First-principles data

aqueous HF₂⁻ attack on the Si-H bond of SiH₂(SiH₃)-H, a cluster model of silicon, in the presence of NH₄⁺, 3 additional explicit water molecules, 1 M preassociated etchant, associative pathway by DLPNO-CCSD(T)/CBS//B3LYP-D4 plus ωB97M-V/SMD solvation (remark: this method missed its lab check) -> ΔG(separated reactants → reactant complex) at 25 °C 35.0 kJ mol⁻¹, free energy of TS1 (Si–F formation with H transfer) relative to the isolated reactants at 25 °C 85.1 kJ mol⁻¹, free energy of the adduct intermediate relative to the isolated reactants at 25 °C 80.7 kJ mol⁻¹, G(TS2) − G(separated reactants) for the Si–H bond-breaking and H-transfer step at 25 °C 84.4 kJ mol⁻¹, relative free energy of the product complex (PC) at 25 °C, with the sum of the isolated reactants set to zero -47.4 kJ mol⁻¹
aqueous cleavage of the Si-Si bond of SiH(OSiH3)(SiH3)-SiH3 (a cluster model of silicon's native oxide) by OH⁻ with N(CH3)4⁺, 3 additional explicit water molecules, 1 M preassociated etchant, associative pathway by ωB97M-V/SMD//B3LYP-D4 (remark: this method missed its lab check) -> ΔG(separated reactants → reactant complex) at 25 °C 24.4 kJ mol⁻¹, free energy of intermediate 1 (adduct) at 25 °C with respect to the separated reactants -1.6 kJ mol⁻¹, relative Gibbs energy of TS2 (Si-Si cleavage, 25 °C, separated reactants = 0) 3.6 kJ mol⁻¹, ΔG(separated reactants → Int2) at 25 °C, with the bond cleaved and a new substituent on the central atom -8.2 kJ mol⁻¹, relative free energy of the product complex (PC) at 25 °C, with the sum of the isolated reactants set to zero -113.2 kJ mol⁻¹